Computed values

| compound | case | method | remark | result |
|---|---|---|---|---|
| Si0.5Ge0.5(100)-(2×1):Cl (one Cl per dimer atom) | etch step (*Ge)(*Si)(*SiCl)GeCl + HCl(g) → (*Ge)(*SiCl)GeCl2 + *SiH (HCl breaking the Ge-Si back bond), at the Ge that starts bonded to Cl at 2.16, Si at 2.41, Si at 2.47 and Ge at 2.44 Å, whose 2.41 Å bond breaks, 1.22 nm² cell | HSE06-D3(BJ)//r²SCAN+rVV10 | r2SCAN+rVV10 missed its lab check on barriers; a higher saddle may lie on the way; a lower path may exist; one random arrangement of the alloy; other bonds change too; the product probably lies well above its usual form | backward barrier 0.93 eV |
| clean Ir(111) | C atom (bonded to 3 H and C; C-C 1.52 Å; 2.9 Å above the adsorbate-free surface's top heavy atom) of intact adsorbed AlEt3, coverage 0.98 per nm² | r²SCAN ΔSCF on r²SCAN+rVV10 geometries | its lab check passed, but had no case like this; partly dissociated, with a bond stretched by over 18% | BE(C 1s) relative to the Fermi edge with single-line experimental calibration 284.03 eV |
| ψ-Au3In2 | r2SCAN structure | r²SCAN | the lattice has imaginary phonons at 295 K in one or more functionals | ballistic conductance per unit area across the (0001) plane 0.510 ×10¹⁵ S/m²; ballistic conductance per unit area across the (10-10) plane 0.607 ×10¹⁵ S/m²; ballistic conductance per unit area across the (11-20) plane 0.590 ×10¹⁵ S/m²; ballistic conductance per unit area across the (10-11) plane 0.598 ×10¹⁵ S/m² |
| filled skutterudite LaOs4As12 | r2SCAN structure | PBEsol | - | ρ₀λ figure of merit in the constant-mean-free-path approximation 30.7 ×10⁻¹⁶ Ω m² |